{"formula": "SrCaCu2O4", "sg": "Amm2, orthorhombic", "xc": "r2SCAN meta-GGA", "effective mass of holes in the a direction [mₑ]": 0.32, "hole effective mass along the c axis [mₑ]": 4.8}
{"formula": "Sr3Rh2Sb3", "sg": "Cmcm, orthorhombic", "xc": "r2SCAN+rVV10", "computed band gap [eV]": 0.0}
{"formula": "Yb2PdWO6", "sg": "C2/m, monoclinic", "xc": "r2SCAN+U", "magnetic polarization J [T]": 0.18, "spin polarisation at the Fermi level [%]": -100}
{"formula": "C17H14ClCuN5O2", "sg": "P-1, triclinic", "xc": "r2SCAN+rVV10", "average QTAIM charge of Cu [e]": 1.13, "average QTAIM charge of C [e]": 0.36, "average QTAIM charge of O [e]": -1.23, "average QTAIM charge of N [e]": -1.34, "average QTAIM charge of H [e]": 0.18, "average QTAIM charge of Cl [e]": -0.64}
{"formula": "kagome KV3Sb5", "xc": "r2SCAN meta-GGA", "asymptotic Curie temperature [K]": -681}
{"formula": "Ba2Mg4SnGe3", "sg": "P-4m2, tetragonal", "xc": "r2SCAN meta-GGA", "Ba 5d PDOS at E_F (states/eV/Ba atom)": 0.11, "Sn 5s PDOS at E_F (states/eV/Sn atom)": 0.038, "Sn 5p PDOS at E_F (states/eV/Sn atom)": 0.37, "Ge 4s PDOS at E_F (states/eV/Ge atom)": 0.021, "Ge 4p PDOS at E_F (states/eV/Ge atom)": 0.39}
{"formula": "CuPdCl6", "sg": "C2/m", "xc": "r2SCAN+rVV10", "electron effective mass [mₑ]": 4.80}
{"formula": "Cs2NiWS4", "sg": "Fddd, orthorhombic", "xc": "r2SCAN+rVV10", "main component V_zz of the EFG tensor at Cs [×10²¹ V/m²]": -4.74, "EFG asymmetry parameter η at the Cs site": 0.42, "absolute value of the nuclear quadrupole coupling constant of cesium [MHz]": 0.393, "highest-frequency Cs NQR line [MHz]": 0.083, "main component V_zz of the EFG tensor at Ni [×10²¹ V/m²]": -2.56, "EFG asymmetry parameter η at the Ni site": 0.16}